Calculated properties

iridium [Fm-3m, #225], solute element W at the (111)-oriented free surface, vicinal (332) face without reconstruction, 12.5 Å terraces separated by close-packed B ledges (triangular microfacets), one W solute per 8.1 Å of ledge, replacing an outermost-layer Ir atom at the foot of the ledge
functional: GGA-PBEsol
Δz above the unrelaxed step-edge atoms: -2.11 Å
lateral distance from the unrelaxed step edge (positive towards the lower terrace): 0.83 Å
shortest tungsten-iridium distance: 2.61 Å

vacuum-separated ZrO2 (001) slab containing 6 cation planes and constructed from the non-centrosymmetric orthorhombic structure (space group Pca2_1), c-axis polarization, 1×2 cell (53 Å²) containing 1 O vacancy and 1 Ca in place of Zr, the dopants in the outermost cation plane on the P+ side, with 2 OH⁻ adsorbed on P+ and 2 H⁺ on P−
functional: PBEsol on r2SCAN+rVV10 geometries
remark: not checked against measurements; the doped film is only metastable
E_sol per Ca (rocksalt CaO → monoclinic ZrO2): -0.552 eV per Ca

amorphous Ga-Zn oxide (Ga:Zn = 1:1), O atom (neighbours Ga at 1.99 Å (which has 5 O), Zn at 2.00 Å (6 O), Zn at 2.04 Å (4 O), Ga at 2.05 Å (5 O)), defect-free, quenched sample 4, 1 eV broadening, energy scale calibrated to ZnO's measured peak
functional: r2SCAN with half a core hole
remark: not checked against measurements; a learned potential made the glass
maximum cross-section σ_max of the 1st of 2 O K-edge absorption peaks: 0.98 Mb
O K-edge XAS peak cross-section (peak 2 of 2): 1.26 Mb

non-crystalline Ga2O3, Ga atom (bonded to 4 O; 3.91 Å from the defect) at an O vacancy holding one H (charge -1; as H on metal; the missing O was bonded to 3 Ga; nearest metals Ga at 1.7 Å, Ga at 1.7 Å, Ga at 2.0 Å, Ga at 3.3 Å and Ga at 3.3 Å)
functional: r²SCAN
remark: not checked against measurements; a learned potential made the glass; metals trap two of the electrons; without the cell's charged background, about 0.2 eV higher per unit of positive charge; with the core hole its sign may differ
Ga 1s binding energy shift in the initial-state approximation, relative to the Ga mean in the pristine film: -0.07 eV
change in the atom's initial-state Ga 1s binding energy on introducing the defect: -0.15 eV

BiSbTe3 [P2/m, #10], W_{i}, alloy with an ordered atomic arrangement
functional: r2SCAN+rVV10
nearest-neighbour distance d_NN of W (neighbour: Te), charge +3: 2.78 Å
nearest-neighbour distance d_NN of W (neighbour: Sb), charge +2: 2.75 Å
nearest-neighbour distance d_NN of W (neighbour: Te), charge 0: 2.44 Å

α-quartz germanium dioxide, Si_{Ge}–Si_{Ge} complex, charge 0, C1 symmetry, local vibrational mode: the 5th highest of 16
functional: r²SCAN
remark: may lie within the host's longitudinal optical band
fraction of the mode's kinetic energy on an O atom 1.63 Å from the defect's Si (largest fraction among 3 such atoms): 0.23
fraction of the mode's kinetic energy on one O atom 1.62 Å from the defect Si atom: 0.17
fraction of the mode's kinetic energy on one of the two Si atoms of the defect: 0.14
proportion of the vibrational mode's kinetic energy carried by an O neighbour 1.63 Å away from the Si of the defect (2nd greatest share of 3 such neighbours): 0.13
fraction of the mode's kinetic energy on the other of the two defect Si atoms: 0.06
fraction of the mode's kinetic energy on an O atom 1.63 Å from the defect's Si (3rd largest fraction among 3 such atoms): 0.05

Ga-Zn-O in the amorphous phase (Ga:Zn at. ratio 2:1), Ga atom (bonded to 4 O; 3.81 Å from the defect) at an O vacancy holding one H (charge -1; as H on metal; the missing O was bonded to 3 Ga; nearest metals Ga at 1.6 Å, Ga at 1.7 Å, Ga at 2.2 Å, Zn at 3.3 Å and Ga at 3.5 Å)
functional: LAK on r2SCAN geometries
remark: such values missed their lab check; a learned potential made the glass; metals trap two of the electrons
⁷¹Ga quadrupolar coupling constant C_Q: -6.4 MHz

α-cristobalite SiO2(101) with 2.4 OSiMe3 and 2.4 OH per nm², Cl atom (bonded to Ta; Cl-Ta 2.32 Å; one of 4 alike) of intact adsorbed TaCl5, coverage 0.61 per nm²
functional: PBEsol ΔSCF on r2SCAN+rVV10 geometries
remark: not checked against measurements; one of several forms of this termination
Cl 2p3/2 core-electron binding-energy shift relative to molecular TaCl5 in the gas phase, Cl bound to Ta, mean over 5 atoms: -2.07 eV

clean Si(001)-2×1, band of the wag of NH2 bonded to Ge (mixed with the Ge-N stretch of NH2 bonded to Ge; one mode per cell) at the reacting site after the step NH3(g) → NH2* + H* (at neighbouring atoms of two dimers in one row (bare Ge and bare Ge)), 2.4 nm² cell
functional: r2SCAN+rVV10
remark: the product may have lower forms
weight of the assigned motion in the band: 53 %

bare Ru(0001), C atom (bonded to 3 H and N; one of 4 alike) of intact adsorbed Mo(NtBu)2(NMe2)2, coverage 0.63 per nm²
functional: RPBE ΔSCF on r2SCAN+rVV10 geometries
remark: its lab check passed, but had no case like this; partly dissociated, with a bond stretched by over 18%
C 1s BE (vs. E_F, one-point calibration to experiment): 285.15 eV

Ga-Zn-O in the amorphous phase (Ga:Zn at. ratio 1:2), O atom (neighbours Zn at 1.94 Å (which has 4 O), Zn at 1.96 Å (4 O), Zn at 2.12 Å (4 O), Zn at 2.12 Å (4 O)), defect-free quenched configuration #1, spectral broadening 1 eV, measured ZnO peak used as the energy calibration standard
functional: LAK with a full core hole on r2SCAN geometries
remark: not checked against measurements; a learned potential made the glass
maximum cross-section σ_max of the 1st of 2 O K-edge absorption peaks: 1.11 Mb
O K-edge XAS peak cross-section (peak 2 of 2): 0.44 Mb

wurtzite GaN [P63mc], Ca on Ga's site next to Fe on Ga's site, in its lowest form at each charge
functional: HSE
remark: not checked against measurements
defect relaxation volume in charge state -1 at E_F = E_VBM: 11.9 Å3
trace of the relaxation volume tensor for q = -1, E_F at the CBM: 5.8 Å3
gradient of formation energy against tensile biaxial strain, (001) plane, charge -1, p-type limit (E_F at VBM): -251 meV/%
lowest slope of formation energy vs. tensile strain among defect orientations, uniaxial stress along [100], charge -1, Fermi level at the valence band maximum: -87 meV/%
maximum strain derivative of the defect formation energy over orientations, uniaxial tension along [100], charge state -1, Fermi level at the VBM: -82 meV/%